compound	space group	case	functional	remark	result
amorphous mixed oxide of indium, gallium and zinc in the atomic proportions 4:2:3	-	In atom (neighbours O at 2.05, 2.13, 2.14 and 2.34 Å; H at 1.77 Å; nearest metal Ga at 3.16 Å; 1.77 Å from the defect) at an O vacancy holding two H (charge 0; as two H on metals; the missing O was bonded to 3 In; nearest metals In at 2.0 Å, In at 2.2 Å, In at 2.3 Å, Ga at 3.0 Å and Zn at 3.1 Å)	HSE06 ΔSCF on r2SCAN geometries	not checked against measurements; a learned potential made the glass	EB(In 3d) − ⟨EB(In 3d, defect-free film)⟩ 0.11 eV
amorphous mixed oxide of indium, gallium and zinc in the atomic proportions 2:1:1	-	O atom (bonded to 2 In and 1 Ga; 3.52 Å from the defect) at interstitial H (charge +1; as a hydroxyl; nearest metals Ga at 2.5 Å, In at 2.7 Å, In at 3.0 Å, In at 3.3 Å and Zn at 3.5 Å)	LAK on r2SCAN geometries	such values missed their lab check; a learned potential made the glass	oxygen-17 quadrupolar coupling C_Q 4.08 MHz
a-Si3N4 with 4.3 NH2/nm² and 4.3 NH/nm²	-	reaction N-H* + Ru(tmm)(CO)3 → N-Ru(CO)3(tmm·H)* (Ru(tmm)(CO)3 = tricarbonyl(trimethylenemethane)ruthenium) at a full inhibitor layer of hexafluoroacetylacetone (enol) (bound by Hhfac + NH2* → C5HO2F6* + NH3; 1.7 per nm²), less one molecule per cell,, 1.16 nm² cell	optB88-vdW//r2SCAN+rVV10	not checked against measurements; its edge-sharing tetrahedra may be unusually reactive; one patch of a glass that a learned potential made; the slab has a lower form	TS energy relative to separated reactants 0.10 eV; reaction barrier from the adsorbed state 1.05 eV; ΔETS = ETS(with inhibitor) − ETS(without inhibitor), best site on each surface -0.03 eV; energy of the adsorbed products relative to the separated reactants -0.60 eV
wurtzite AlN with Zn on 16.7% of the cation sites and Si on 16.7% of the cation sites	-	(0001) film at +2% biaxial strain, one quasi-random Al32Zn8Si8N48 cell	PBEsol	the same calculation in r2SCAN+rVV10 missed its lab check	εxx^∞ (x ⊥ c) 4.93; ε∞ parallel to c 5.10
B2 Ta3	P4/mbm, no. 127	-	rev-vdW-DF2	not checked against measurements	Gibbs free energy of formation at 200 °C (harmonic approximation) -0.667 eV atom⁻¹; Gibbs free energy of formation at 300 °C (harmonic approximation) -0.662 eV atom⁻¹; Gibbs free energy of formation at 400 °C (harmonic approximation) -0.658 eV atom⁻¹
free pair of neutral neon and sodium atoms	-	lowest electronic state found, spin-unrestricted	scalar-relativistic r2SCAN	-	⟨S²⟩(R = 1.4 Å) 0.75; ⟨S²⟩(R = 1.5 Å) 0.75; ⟨S²⟩(R = 1.6 Å) 0.75; ⟨S²⟩(R = 1.8 Å) 0.75; ⟨S²⟩(R = 2 Å) 0.75; ⟨S²⟩(R = 2.2 Å) 0.75
reaction Me-amd* + O* → CH3NC(CH3)NCH2* + OH* on Ni(111)	-	Me-amd: N,N'-dimethylacetamidinate	harmonic transition-state theory on RPBE//rev-vdW-DF2	-	log10 of the forward rate constant in s⁻¹ at 200 °C, per site at unit coverages -2.4; log10 of the forward rate constant in s⁻¹ at 300 °C, per site at unit coverages 0.1; log10 of the forward rate constant in s⁻¹ at 400 °C, per site at unit coverages 1.9; base-10 logarithm of the per-site reverse rate constant in s⁻¹ at 300 °C and unit coverages 0.7
C40 MoSi2	-	interstitial aluminum atom, in the growth that favours it most, with chemical potentials relative to the elements of -0.06 eV for Al	r2SCAN with HSE06 band edges + a hydrogenic model with r2SCAN's band mass	an unsure finite-size correction; a lower state may be missing; not checked against measurements	E_form at the VBM (q = 0) 6.97 eV
F_O in an amorphous-HfO2 stack with Ti3AlC(001) electrodes on both sides	-	1.8 Å from the electrode's outer plane at interface 1, at a site bonded to 1 Al + 2 Hf, 7.2×10¹³ per cm²	r²SCAN	one site in one model	electron transfer to the electrode from the defect (QTAIM/Bader), number of electrons 0.28; d_min of the F atom (bond to Al) 1.95 Å; Bader charge of the F atom -0.93 e
B20 RhGe	P213, no. 198	r2SCAN structure	PBEsol	-	G/A (ballistic) across (001) 0.128 ×10¹⁵ S/m²; G/A (ballistic) across (110) 0.125 ×10¹⁵ S/m²; G/A (ballistic) across (111) 0.127 ×10¹⁵ S/m²
F-43m SiGe host with gallium incorporated at 1.56% of the silicon lattice positions (3.7×10²⁰ cm⁻³)	-	ordered alloy, periodic array of neutral dopants, at the undoped r2SCAN lattice, no spin-orbit coupling	LAK on r2SCAN geometries	the same calculation in HSE06 missed its lab check	m*h,opt 0.322 m0; plasma energy Ep without background dielectric screening 1.25 eV
cubic SrTiO3	Pm-3m	W on Ti's site	r2SCAN with HSE06 band edges	a further charge may be stable	maximum stable charge state, q_max 2 e; lower limit of the stable charge states 0.00 e
single Pd adatom on a clean WC(0001) slab terminated by W	-	unreacted with the surface	RPBE	the same calculation in r2SCAN+rVV10 missed its lab check	binding energy relative to the free atom (positive = bound) 3.79 eV
reaction CH2C* → CH2* + C* on Ni/Si-terminated NiSi(010) (axes b < a < c)	-	-	harmonic transition-state theory on RPBE//rev-vdW-DF2	-	log10 kf(200 °C) in s⁻¹ -6.5; log10 kf(300 °C) in s⁻¹ -3.0; log10 kf(400 °C) in s⁻¹ -0.6; base-10 logarithm of the per-site reverse rate constant in s⁻¹ at 300 °C and unit coverages -0.5
the reaction OBO* → BO* + O* on Mo(110)	-	-	rev-vdW-DF2	not checked against measurements	ΔrE for separately adsorbed species -0.56 eV
methylated a-SiO2 (SiOCH model) with 2.8 Si-CH3 and 1.4 OH per nm²	-	reaction O-H* + Ta(NMe2)5 → O-Ta(NMe2)4* + HNMe2 (Ta(NMe2)5 = pentakis(dimethylamido)tantalum), 1.45 nm² cell	r2SCAN+rVV10	one patch of a glass that a learned potential made; the slab may have a lower form	dTS(H–N) of the bond formed in the reaction 1.33 Å; dTS(Ta–O) of the bond formed in the reaction 3.36 Å; O–H separation at the saddle point for the bond that breaks 1.16 Å; Ta–N separation at the saddle point for the bond that breaks 2.22 Å; lower bound on the imaginary frequency of the transition state 465 cm⁻¹; zero-point energy correction to the transition-state energy relative to the separated reactants -0.05 eV
substitutional Ga on one Si site 1.5 Å below the Si-terminated IrSi(011) surface	-	axes b < a < c	rev-vdW-DF2	-	height of the gallium atom over the uppermost atoms of the pristine surface -1.60 Å; off-site displacement of Ga 0.12 Å; Ga–Ir nearest-neighbour distance 2.51 Å; Ga–Si nearest-neighbour distance 2.61 Å; Bader net atomic charge Q(Ga) 0.61 e; Δr_max (host atoms) 0.16 Å
aqueous equilibrium [Bi(C3H4N2)(H2O)7]³⁺ ⇌ [Bi(C3H4N2)(OH)(H2O)5]²⁺ + H2O + H⁺	-	ligand, in any protonation state: imidazole	ωB97M-V/SMD//B3LYP-D4 with no outer waters and a literature proton hydration energy	this method missed its lab check; the method's mean absolute error on like measurements is 4.1 log units	ionisation constant pKa at 25 °C -1.8; standard Gibbs free energy change for the reaction at 25 °C -10.4 kJ/mol
amorphous mixed oxide of indium, gallium and zinc in the atomic proportions 1:2:1	-	Ga atom (bonded to 4 O; 2.55 Å from the defect) (the lower in coupling of 2 such) at interstitial H (charge +1; as a hydroxyl; nearest metals Ga at 2.5 Å, Ga at 2.5 Å, In at 2.6 Å, Ga at 2.9 Å and Ga at 3.3 Å)	r²SCAN	such values missed their lab check; a learned potential made the glass	⁷¹Ga quadrupolar coupling constant C_Q -16.9 MHz; EFG asymmetry parameter η 0.28
an isolated pair of neutral H and Sb atoms	-	lowest electronic state found, relative to the separate atoms	scalar-relativistic ωB97M-V	not checked against measurements	E_int at R = 0.05 Å 9520.5 eV; E_int at R = 0.07 Å 5943.0 eV; E_int at R = 0.1 Å 3451.0 eV; E_int at R = 0.125 Å 2385.8 eV; E_int at R = 0.15 Å 1740.0 eV; E_int at R = 0.2 Å 1037.6 eV
Al-terminated CsCl-type NiAl(100) with 3.8 O atoms per nm², deposited at random and annealed	-	mean of 2 samples, 131 Å² surface cell	PBEsol + Boltzmann transport	the same calculation in r2SCAN missed its lab check on pure metals	1 - p (0 for a specular surface) 0.763; resistivity size-effect coefficient per surface, Δρ × t, thick-film limit 8.74 μΩ cm nm
single Cu adatom on uncoated GaN(10-10)	-	-	transition-state theory on HSE06//r2SCAN+rVV10 with r2SCAN+rVV10's prefactor	the same calculation in r2SCAN+rVV10 missed its lab check on barriers	per-path rate constant for hopping in the lowest-barrier direction at 25 °C 1.1 s⁻¹; per-path rate constant for hopping in the lowest-barrier direction at 100 °C 400 s⁻¹; per-path rate constant for hopping in the lowest-barrier direction at 250 °C 330000 s⁻¹; per-path rate constant for hopping in the lowest-barrier direction at 400 °C 1.4e+07 s⁻¹
ML NbOBr2 (structure type: NbOI2)	-	at +4% biaxial strain, uniform polarization reversal at fixed lattice	r²SCAN	not checked against measurements	switching barrier 200.42 meV per 8-atom cell
polar orthorhombic Hf0.25Zr0.75O2 (S.G. 29, Pca21), 3.12% O site vacancies, uncompensated	-	stress-free, one quasi-random Zr24Hf8O62 cell, lowest unconstrained path found for polarization reversal in 32 formula units	PBEsol	not checked against measurements; its saddle is one of uniform reversal; a path that begins at a vacancy wasn't tried	switching barrier Eb 49.7 meV per formula unit